Q: What does DFT-r2SCAN give for Ba6Ga5O [R-3c]?
A: The mean Bader basin volume (Ba) is 31.3 Å³, the mean Bader basin volume (Ga) is 33.7 Å³ and the mean Bader basin volume (O) is 17.0 Å³.

Q: What does r²SCAN+rVV10 give for Pd2CoSe6 [C2/m]?
A: The unscreened plasma energy of free electrons is 2.54 eV, the least unscreened plasma energy over polarisations is 1.51 eV, the lowest plasmon is 20.18 eV, the sunlight absorbed by an opaque piece is 48 %, the daylight through a 10 nm film is 23 % and the width of hyperbolic range is 0.00 eV.